crystal, space group, case, method, remark, result
CoPtNi3Al5, P4mm, P4mm order with 9% unlike pairs, DFT-PBEsol, -, DOS near EF (about ±0.4 eV) 0.460 states/eV per atom; DOS spin polarization near EF 2.68 %; maximum spin magnetic moment on a single atom 0.309 μ_B; energy difference ΔE with respect to the P4mm arrangement having 18% dissimilar-atom pairs -2.062 meV/atom
In4Pd4Co4Zr3Hf, "P-43m, no. 215", in the HfZr3Co4Ni4In4 lattice, DFT-PBEsol, -, DOS near EF (about ±0.4 eV) 0.721 states/eV per atom; DOS spin polarization near EF -9.35 %; maximum spin magnetic moment on a single atom 0.594 μ_B
Ni3PtCo2Mn2, "C2/m, no. 12", -, DFT-PBEsol, not the ground state, DOS near EF (about ±0.4 eV) 1.355 states/eV per atom; maximum spin magnetic moment on a single atom 3.103 μ_B
Mn5B2, "C2/c, no. 15", +1% strain applied along the [010] axis, hybrid DFT (HSE06), doubtful: the result may owe much to the strain of another method's geometry, DOS near EF (about ±0.4 eV) 0.312 states/eV per atom; DOS spin polarization near EF -17.94 %; maximum spin magnetic moment on a single atom 3.164 μ_B